DFT results

crystal & system & functional & remark & energetically favoured charge state [e] \\
\hline
Al atom dissolved interstitially in amorphous MgAl2O4 & Fermi level at mid-gap & HSE06 on r2SCAN geometries & not checked against measurements; a learned potential made the glass & 3 \\
Zn atom dissolved interstitially in amorphous CaMgSi2O6 & Fermi level at mid-gap & DD-PBE0 on r2SCAN geometries & not checked against measurements; a learned potential made the glass & 2 \\
interstitial Sn in a-SiOₓ with stoichiometry parameter x = 1.5 & Fermi level at mid-gap & PBEsol on r2SCAN geometries & not checked against measurements; the glass is a bond-switching model; no lower charge was tried; charge or spin leaves the guest in some cells & 0.00 \\
La atom dissolved interstitially in amorphous TiO2 & Fermi level at mid-gap & r2SCAN+rVV10 on r2SCAN geometries & not checked against measurements; a learned potential made the glass & 3 \\